Compound; Symmetry; System; Method; Result
CuPt-ordered GaP0.5As0.5; -; -; LDA; volume 20.9 Å³/atom
O6PbSr2Zr; Fm-3m; under an applied pressure of 7.5 GPa; SCAN; volume 14.1 Å³/atom
InGaPSb; Pmm2; -; GGA-PBEsol; "lattice constant a 4.186 Å; lattice constant b 4.251 Å; lattice constant c 6.034 Å; density 5.216 g/cm³; mean distance to the nearest neighbour 2.519 Å"
GeO2V2; -; 2D sheet; RPBE; "density of states within about 0.2 eV of the Fermi level 0.535 states/eV per atom; spin polarisation near the Fermi level 59.03 %; largest spin moment on one atom 1.598 μB"
NbSc5; Pmm2; -; GGA-PBEsol; "density 4.007 g/cm³; mean distance to the nearest neighbour 2.904 Å; lattice constant a 3.096 Å; lattice constant b 4.903 Å; lattice constant c 8.672 Å; mean distance from the Sc site to its first shell of neighbours 3.181 Å"
HfMoN2; P-3m1; -; SevenNet-l3i5 (machine-learned potential); volume 11.2 Å³/atom
ordered Ga0.5Al1.5O3; R3; +1.5% isotropic strain within the (0001) plane; MACE-MPA-0 (machine-learned potential); volume 9.2 Å³/atom
C3GeSi4; Amm2; uniaxial [001] strain of +2%, laterally clamped; GGA-PBEsol; "density of states within about 0.2 eV of the Fermi level 0.117 states/eV per atom; energy relative to the unstrained cell 3.766 meV/atom; uniaxial stress, positive in tension 5.469 GPa"